Calculated properties

When a HfN/Hf0.5Zr0.5O2/HfN capacitor (polar Pca2_1 (001) film, (110) electrodes, short-circuited) (cation-ordered monodomain film of 8 cation layers, rocksalt HfN electrodes strained to the film lattice, sharp interfaces, P relative to cubic fluorite) is calculated with LDA on r2SCAN+rVV10 geometries (remark: not checked against measurements; the electrode is strained by up to 5.1%; a band edge may be pinned at the Fermi level), the internal electric field along the film normal (positive along the polarization) is -2.8 MV/cm.